the reaction CHCHO* → C2H2* + O* on Mo(111)
functional: rev-vdW-DF2
remark: this method missed its lab check
activation barrier from the adsorbed reactant: 0.66 eV

beta-gallium oxide (C2/m), Mg_Ga center, in its lowest form at each charge
functional: DD-r2SCAN
remark: not checked against measurements
relaxation volume (charge -1, Fermi level at the valence band top): 3.0 Å³
relaxation volume (charge -1, Fermi level at the conduction band bottom): -4.1 Å³
slope of the formation energy with tensile biaxial strain in the (001) plane (charge -1, Fermi level at the valence band top): -63 meV/%
slope of the formation energy with tensile strain under uniaxial stress along [100] (charge -1, Fermi level at the valence band top): -15 meV/%

S substituting for Rh at the Σ3 (112)[1-10] symmetric tilt grain boundary in RhAl with the CsCl structure, one solute atom per 0.87 nm²
functional: RPBE
remark: not checked against measurements
Rice-Wang change in the work of separation per solute atom (negative if embrittling) (solute at its most stable site on either fracture surface): -2.74 eV

gaseous diethoxy(methyl)silane (SiHMe(OEt)2), Si atom (bonded to H, 2 O and C), isolated molecule
functional: HSE06 ΔSCF on r2SCAN+rVV10 geometries
core-level Si 2p3/2 binding energy (from the vacuum level, calibrated to one measured line): 107.00 eV
core-level Si 2p3/2 binding-energy shift (relative to Si bonded to 4 H in gaseous SiH4): -0.10 eV

amorphous Si3N4 with 4.3 NH2 and 4.3 NH per nm², (tert-butylimido)tris(dimethylamido)tantalum adsorbed, 1.16 nm² cell, gas at 10 Pa
functional: transition-state theory on HSE06-D3(BJ)//r2SCAN+rVV10
remark: not checked against measurements; crowded by its periodic images; one patch of a glass that a learned potential made; the slab has a lower form
log10 of the equilibrium fractional coverage by the intact molecule, ignoring reactions (250 °C): -3.8

lanthanum- and aluminum-doped Pca2_1 ZrO2 with the two dopants on 3.12% and 3.12% of the cation sites respectively and 1.56% of the O sites vacant for charge compensation, stress-free, one quasi-random Zr30LaAlO63 cell, single domain, axis 1 the long one and 3 along the polarization as counted from fluorite
functional: HSE
remark: not checked against measurements
elastic constant C44: 86 GPa
elastic constant C55: 77 GPa
elastic constant C66: 109 GPa

O3 on amorphous SiO2 bearing 4.1 nm⁻² F, coverage 0.69 per nm², intact
functional: rev-vdW-DF2//r2SCAN+rVV10
remark: not checked against measurements; one small patch, and a learned potential made the glass; the surface is metastable, as it has a lower form
adsorption energy (negative if bound): -0.29 eV

V_O with added H near the a-HfO2/a-InGaZn4O7 interface, 1.8 Å into the amorphous HfO2 from interface 1
functional: HSE
remark: one site in one model; the defect moves or rebonds away from this site; a lower structure may be missing; the passivant doesn't stay bonded at the defect; not checked against measurements
passivation reaction energy (negative if exothermic) exchanging atoms with H2 molecules (Fermi level at mid-gap of amorphous InGaZn4O7): -1.89 eV

interstitial H in amorphous In-Ga oxide (In:Ga = 1:2), 180-atom sample no. 1
functional: r²SCAN
remark: a learned potential made the glass; not checked against measurements
mean energy over all O sites, relative to the most stable form found (charge +1): 0.95 eV
standard deviation of the energy over all O sites (charge +1): 0.42 eV

clean RuAl(110) slab, Cl atom (in Cl3MoO; bonded to Mo, and to Al and Ru of the surface) of reacted MoOCl4 (split into Cl3MoO (on Al and Ru) and Cl (on Al and Ru)), coverage 1.00 per nm²
functional: RPBE ΔSCF on r2SCAN+rVV10 geometries
remark: not checked against measurements; other products may be lower
core-level Cl 2p3/2 binding-energy shift (relative to Cl bonded to Mo in gaseous MoOCl4, after adding the adsorbate-free surface's work function): -2.53 eV

O vacancy defect near the interface of an amorphous SiO2 film with a β-Ga2O3(010) substrate, 0.8 Å into the β-Ga2O3 from interface 1, total charge +1, reaction: H in the O vacancy → the vacancy + H on a nearby anion
functional: r2SCAN + harmonic transition-state theory
remark: one path at one site in one model; an end point may not be fully relaxed; only H's modes are counted; no tunnelling; not checked against measurements
kinetic isotope effect on the forward rate, hydrogen over deuterium (at 125 °C): 1.8
kinetic isotope effect on the forward rate, hydrogen over deuterium (at 400 °C): 1.6

clean Cu(111), reaction C6H4N3* + H2 → benzotriazole + H* at a full inhibitor layer of benzotriazole (bound by benzotriazole → C6H4N3* + ½ H2; 4.7 per nm²), 1.48 nm² cell, gas at 10 Pa
functional: transition-state theory on optB88-vdW//r2SCAN+rVV10
remark: r2SCAN+rVV10 missed its lab check on layers' densities and losses; other bonds change too
Arrhenius activation energy of desorption of the gaseous product (250 °C): 1.32 eV
log10 of the rate constant of desorption of the gaseous product in s⁻¹ (250 °C): 5.6

RhBi3 (Pnma), r2SCAN structure, axes b < a < c
functional: GGA-PBEsol
remark: without dispersion, so weakly bound layers or chains may lie too far apart
ballistic conductance per area (across the (111) plane): 0.398 ×10¹⁵ S/m²

dissociation of adsorbed Al(Me-amd)(C2H5) into adsorbed Al(C2H5) and adsorbed Me-amd on the Al/Co-terminated (110) surface of CoAl, Me-amd: N,N'-dimethylacetamidinate
functional: harmonic transition-state theory on optB88-vdW//rev-vdW-DF2
remark: the same calculation in rev-vdW-DF2 missed its lab check on barriers
log10 of the forward rate constant in s⁻¹ (200 °C): 9.3
log10 of the forward rate constant in s⁻¹ (300 °C): 9.7
log10 of the forward rate constant in s⁻¹ (400 °C): 10.0
log10 of the backward rate constant in s⁻¹ (300 °C, per site at unit coverages): 9.4

cyclo[C(CO)CCHCHCH]* on Pt(111)
functional: RPBE//rev-vdW-DF2
remark: the same calculation in rev-vdW-DF2 missed its lab check
formation energy (against H2O(g), CH4(g) and H2(g)): 9.21 eV

short-circuited capacitor of tetragonal P4mm PbTiO3(001) with VN(001) electrodes, 17 cation planes thick, ending in TiO2, rock-salt VN strained to fit the film, abrupt single-domain model
functional: r2SCAN+rVV10
remark: not checked against measurements; the electrode is strained by up to 5.3%; sensitive to the k-mesh; carriers spilled into the film in r2SCAN+rVV10, so barriers and fields reflect a pinned band edge, not the interface
electric displacement field in the film's middle: 77.9 μC/cm²

c-boron nitride, F_i center, charge +1, no free-carrier scattering
functional: r2SCAN + T-matrix and Boltzmann transport
remark: this method missed its lab check on dopants that give free carriers; the defect's scattering is probably a little low
threshold defect concentration (lowering the lattice thermal conductivity at 300 K by 10%): 9.1e+18 cm⁻³
threshold defect concentration (lowering the lattice thermal conductivity at 300 K by 50%): 1.3e+20 cm⁻³

TiN(001)–amorphous Ta2O5–TiN(001) junction, Ti atom (bonded to 6 N at 2.10 to 2.14 Å; 4.2 Å into the electrode from the electrode's outer plane) in a stack
functional: LAK ΔSCF on r2SCAN geometries
remark: atoms' shifts narrowly missed their lab check; one small model of the interface
core-level Ti 2p3/2 binding energy (from the Fermi level, calibrated to one measured line): 454.97 eV
core-level Ti 2p binding-energy shift (relative to the mean line inside the electrode): -0.02 eV

gas-phase dissociation ZrCp(OH)2 → ZrCp(OH) + OH
functional: PBE0-D3(BJ)//ωB97X-D3(BJ)
remark: not checked against measurements
bond dissociation energy at 0 K: 5.28 eV

cubic NbC (niobium carbide) (Fm-3m), (111) slab, 15.5 Å slab, with a stepped cut in a cell of 6.34 × 6.34 Å at 60°, on one of the slab's two faces, for the C atom 2.22 Å below the outermost atom
functional: r²SCAN
Bader charge: -2.01 e
shortest C-Nb distance: 2.214 Å

amorphous ternary oxide containing indium and gallium in a mole ratio of 1 to 1, O atom (bonded to 1 In and 2 Ga; to 2 In and 2 Ga without the defect; 2.55 Å from the defect) at an O vacancy holding one H (charge -1; as H on metal; the missing O was bonded to 1 In and 2 Ga; nearest metals In at 1.5 Å, Ga at 1.7 Å, Ga at 2.7 Å, Ga at 3.5 Å and In at 3.7 Å)
functional: r²SCAN
remark: such values missed their lab check; a learned potential made the glass; metals trap two of the electrons, and in HSE06 such forms are almost never as stable as charge +1; the sign means little, as η is near 1
quadrupole coupling C_Q of ¹⁷O: -4.13 MHz
field-gradient asymmetry η: 0.98

Ti-substituted ZrO2 (monoclinic, P21/c) with a Ti cation fraction of 6.25%, clamped to the polar phase's (001) plane at -2% biaxial strain, in its own lowest orientation, one quasi-random Zr30Ti2O64 cell
functional: LDA
remark: not checked against measurements
computed band gap (counting any defect levels): 3.15 eV

loss of one Cl atom from adsorbed SiCl3N(CH3)2 to the Ni/Si-terminated NiSi(111) surface, leaving SiCl2N(CH3)2* and Cl*
functional: RPBE//rev-vdW-DF2
remark: the saddle is mainly another motion than the bond's breaking
energy of the transition state relative to the gas-phase reactant: 1.06 eV

perovskite SrTiO3 with 1 Ba for Sr in 4 formula units, (110) film clamped to the lattice of SrRuO3, space group Pm, pseudocubic axes a ≤ b
functional: GGA-PBEsol
remark: the same calculation in r2SCAN+rVV10 missed its lab check; functionals give different space groups; for one orientation of the dopants; the cell is polar, so this may be a frozen ferroelectric's response; r2SCAN+rVV10 missed a lab check of how strain shifts anatase's soft mode; omits the quantum motion that keeps real SrTiO3 non-polar
soft-mode frequency along a: 102 cm-1
soft-mode frequency along b: 102 cm-1
soft-mode frequency along c: 68 cm-1
soft-mode share of the ionic permittivity along a: 0.24
soft-mode share of the ionic permittivity along b: 0.24
soft-mode share of the ionic permittivity along c: 0.94